Simulation summary

cubic barium oxide (100) covered by cubic PaAs(100), fit 2
functional: r²SCAN+rVV10
minimum interfacial distance: 2.05 Å
interface dipole (ID): 2.80 eV

Pm-3n Mo3Ge(111) on Fm-3m Ac(111)
functional: r²SCAN+rVV10
work of separation per unit area: 2.95 J m⁻²
minimum interfacial distance: 3.00 Å
Φ(Mo3Ge) − Φ(Ac): 1.34 eV

tetragonal hafnium oxide (001) covered by cubic silicon(100)
functional: r²SCAN+rVV10
work of separation per unit area: 1.36 J m⁻²
minimum interfacial distance: 1.71 Å
interface dipole (ID): 0.497 eV

trigonal selenium(10-10) covered by rhombohedral barium hexafluorogermanate (01-12)
functional: r²SCAN+rVV10
work of separation per unit area: 0.259 J m⁻²
minimum interfacial distance: 2.84 Å
interface dipole (ID): 0.165 eV

tetragonal boron phosphate (100) on a tetragonal Ca4P2O(001) substrate
functional: r²SCAN+rVV10 with HSE06 band edges
valence band discontinuity ΔE_v (positive if higher in BPO4): -8.07 eV
conduction band discontinuity ΔE_c (positive if higher in BPO4): -0.467 eV

P4/nmm BaZrN2(001) on F-43m InAs(110)
functional: r²SCAN+rVV10 with HSE06 band edges
valence band discontinuity ΔE_v (positive if higher in BaZrN2): -0.289 eV
conduction band discontinuity ΔE_c (positive if higher in BaZrN2): 1.40 eV

trigonal lithium hexafluorozirconate (10-10) covered by rhombohedral Pt2Te3(0001)
functional: r²SCAN+rVV10 with HSE06 band edges
remark: this method failed a lab check: a barrier's change between two metals on one substrate
electron Schottky barrier: 2.99 eV
hole Schottky barrier: 5.99 eV

Al0.375Ga0.625As/Al0.25Ga0.75As0.375P0.625 on GaAs(001)
functional: HSE06 + SOC
conduction band discontinuity ΔE_c (positive if higher in Al0.25Ga0.75As0.375P0.625): -0.139 eV
valence band discontinuity ΔE_v (positive if higher in Al0.375Ga0.625As): 0.103 eV
calculated E_g(Al0.375Ga0.625As): 1.81 eV
calculated E_g(Al0.25Ga0.75As0.375P0.625): 1.78 eV

yttrium/SiGe(110) contact
functional: DFT (r2SCAN)
interfacial energy: -2.41 J m⁻²

cubic zinc selenide (110) covered by hexagonal Zr2InN(0001)
functional: r²SCAN+rVV10
remark: this method failed a lab check: work of separation
work of separation per unit area: 2.57 J m⁻²

trigonal SrGeTeO6(0001) covered by hexagonal silver cobalt oxide (0001)
functional: r²SCAN+rVV10
work of separation per unit area: 2.15 J m⁻²
minimum interfacial distance: 2.08 Å
interface dipole (ID): 3.33 eV

P4/mmm FePt(100) on Cm InGa3N4(010) [wurtzite (11-20)]
functional: r²SCAN+rVV10
remark: this method failed a lab check: work of separation
work of separation per unit area: 2.54 J m⁻²

cobalt disilicide/gallium antimonide (001) contact
functional: DFT (r2SCAN)
interfacial energy: 1.53 J m⁻²

In0.25Al0.3125Ga0.4375N/gallium nitride heterojunction (substrate: GaN(10−10))
functional: HSE06 + SOC
remark: this method failed a lab check: barrier for holes
valence band discontinuity ΔE_v (positive if higher in In0.25Al0.3125Ga0.4375N): -0.0748 eV

bilayer with WSi2N4 on top of platinum diselenide
functional: r²SCAN+rVV10 with HSE06 band edges
conduction band discontinuity ΔE_c (positive if higher in WSi2N4): 1.12 eV

orthorhombic Cu3Sn(001) covered by cubic terbium arsenide (100)
functional: r²SCAN+rVV10
work of separation per unit area: 1.37 J m⁻²
minimum interfacial distance: 2.41 Å
Φ(TbAs) − Φ(Cu3Sn): -0.638 eV

rhombohedral rubidium iodate (11-20) covered by cubic rhodium silicide (110)
functional: r²SCAN+rVV10
minimum interfacial distance: 1.74 Å
interface dipole (ID): 1.60 eV

R-3 CaPtF6(01-12) on F-43m CdTe(110)
functional: r²SCAN+rVV10
work of separation per unit area: 0.229 J m⁻²
minimum interfacial distance: 2.44 Å
interface dipole (ID): 0.173 eV

Ccce AuSn4(001) on P-1 In4Sn3O12(001)
functional: r²SCAN+rVV10
minimum interfacial distance: 2.04 Å
interface dipole (ID): -0.816 eV

amorphous Ca0.6Si0.4O1.4 on GaN
functional: dielectric-dependent PBE0
remark: a learned potential made the glass
calculated insulator band gap: 6.78 eV

cubic cadmium sulfide (110) covered by cubic V3Sn(110)
functional: r²SCAN+rVV10
remark: this method failed a lab check: work of separation
work of separation per unit area: 2.92 J m⁻²

hexagonal molybdenum ditelluride (0001) covered by tetragonal Ca4P2O(001)
functional: r²SCAN+rVV10
work of separation per unit area: 0.469 J m⁻²
minimum interfacial distance: 3.36 Å
interface dipole (ID): -0.708 eV

Fd-3m YRh2(100) on Ibam Ti6Ge5(010)
functional: r²SCAN+rVV10
work of separation per unit area: 3.57 J m⁻²
minimum interfacial distance: 2.27 Å
Φ(YRh2) − Φ(Ti6Ge5): 0.334 eV

cubic gadolinium stannate (110) covered by monoclinic Lu2WO6(001)
functional: r²SCAN+rVV10
work of separation per unit area: 1.70 J m⁻²
minimum interfacial distance: 1.95 Å
interface dipole (ID): 0.758 eV

trigonal barium magnesium niobate (11-20) on a tetragonal manganese(II) fluoride (110) substrate, fit 2
functional: r²SCAN+rVV10 with HSE06 band edges
valence band discontinuity ΔE_v (positive if higher in Ba3MgNb2O9): -0.608 eV
conduction band discontinuity ΔE_c (positive if higher in Ba3MgNb2O9): -1.17 eV

hexagonal molybdenum diselenide (0001) covered by rhombohedral cadmium cyanamide (01-12)
functional: r²SCAN+rVV10
work of separation per unit area: 0.380 J m⁻²
minimum interfacial distance: 3.11 Å
interface dipole (ID): 0.220 eV

orthorhombic Ga5Zr3 (Cmcm, orthorhombic)
functional: DFT (r2SCAN)
mean atomic volume: 17.7 Å³/atom

orthorhombic silicon diselenide (010) on a hexagonal molybdenum ditelluride (0001) substrate
functional: r²SCAN+rVV10 with HSE06 band edges
valence band discontinuity ΔE_v (positive if higher in SiSe2): -1.22 eV
conduction band discontinuity ΔE_c (positive if higher in SiSe2): 0.232 eV

GaPO4 (C2221), (011) surface
functional: DFT (r2SCAN)
ionisation energy: 8.23 eV

orthorhombic Mg2PN3(100) covered by tetragonal nickel fluoride (101)
functional: r²SCAN+rVV10
work of separation per unit area: 2.33 J m⁻²
minimum interfacial distance: 1.91 Å
interface dipole (ID): 2.58 eV

orthorhombic Y3GaO6(110) covered by hexagonal nickel antimonide (0001)
functional: r²SCAN+rVV10 with HSE06 band edges
remark: this method failed a lab check: a barrier's change between two metals on one substrate
electron Schottky barrier: 1.80 eV
hole Schottky barrier: 3.63 eV

cubic germanium(110) covered by orthorhombic strontium metatantalate (100)
functional: r²SCAN+rVV10
work of separation per unit area: 0.873 J m⁻²
minimum interfacial distance: 1.99 Å
interface dipole (ID): -1.52 eV